First-principles data

Rh<sub>2</sub>As [Fm-3m], (111)-oriented surface
functional: r2SCAN meta-GGA
vacuum work function: 4.7 eV

monoclinic CoGaSb₂ [Pm]
functional: r2SCAN+rVV10
remark: the magnetic order is undecided
net spin moment: 0.0 μ_B/atom

Gd<sub>2</sub>IrO<sub>5</sub> [P-1]
functional: r2SCAN meta-GGA
ρ<sub>calc</sub>: 8.79 g/cm3
decomposition energy ΔE<sub>d</sub> (compound minus competing phases): 184 meV atom⁻¹
energy of cohesion: 6.19 eV per atom

α-Al<sub>2</sub>O<sub>3</sub> [R-3c]
functional: r2SCAN meta-GGA
ρ<sub>calc</sub>: 3.99 g/cm3
decomposition energy ΔE<sub>d</sub> (compound minus competing phases): -313 meV atom⁻¹
energy of cohesion: 6.45 eV per atom
lab value: density = 3986 kg/m³ (sapphire, single crystal), cohesive energy = 3052 kJ/mol (α, 0 K, from formation enthalpies)